Computed values

crystal & case & method & remark & net Rh growth per cycle (400 °C) [atoms/nm²] \\
\hline
Rh-on-Rh(111) thermal ALD (Rh(hfac)(CO)$_{2}$ → HCHO) & doses: 10 Pa for 2 s then 100 Pa for 10 s, with 5 s purges, hfac: hexafluoroacetylacetonate & a mean-field microkinetic model on optB88-vdW//rev-vdW-DF2 (worse than guessing on published processes) & this model missed its lab check; the model has no sink for the precursor's carbon, so any that stays limits growth; self-limited growth & 1.9 \\